{"compound": "RuAl(110) slab with Al/Ru termination and a NH3 adsorbate layer", "system": "simulation cell of 1.01 nm² in the surface plane", "method": "optB88-vdW//rev-vdW-DF2", "remark": "not checked against measurements", "average binding energy per adsorbate at 1.0 per nm², with negative meaning bound [eV]": -1.05, "average binding energy per adsorbate at 2.0 per nm², with negative meaning bound [eV]": -0.99, "average binding energy per adsorbate at 3.0 per nm², with negative meaning bound [eV]": -0.91, "average binding energy per adsorbate at 3.9 per nm², with negative meaning bound [eV]": -0.85, "average binding energy per adsorbate at 4.9 per nm², with negative meaning bound [eV]": -0.76, "average binding energy per adsorbate at 5.9 per nm², with negative meaning bound [eV]": -0.70}
{"compound": "adlayer of AlF on aluminum-terminated ZrAl3(110) with the D0₂₃ structure", "system": "simulation cell of 1.47 nm² in the surface plane", "method": "optB88-vdW//rev-vdW-DF2", "remark": "not checked against measurements", "average binding energy per adsorbate at 0.7 per nm², with negative meaning bound [eV]": -1.54, "average binding energy per adsorbate at 10.2 per nm², with negative meaning bound [eV]": -1.88, "average binding energy per adsorbate at 12.2 per nm², with negative meaning bound [eV]": -1.77, "average binding energy per adsorbate at 12.9 per nm², with negative meaning bound [eV]": -1.75, "average binding energy per adsorbate at 13.6 per nm², with negative meaning bound [eV]": -1.71}
{"compound": "adlayer of AlCl on Al/Cu-terminated θ-CuAl2(101)", "system": "simulation cell of 1.41 nm² in the surface plane", "method": "rev-vdW-DF2", "remark": "not checked against measurements; lies above a mixture of thinner and denser layers in rev-vdW-DF2", "average binding energy per adsorbate at 2.8 per nm², with negative meaning bound [eV]": -1.95}